At the r2SCAN+rVV10 shifted to the HSE06 gap level, Ga4SiSe7 in Pc shows an index of refraction at 6° to the a-axis for a wavelength of 589 nm of 2.81, a nb(589 nm) of 2.82 and a principal refractive index at 589 nm (axis nearly normal to the ab plane) of 2.96.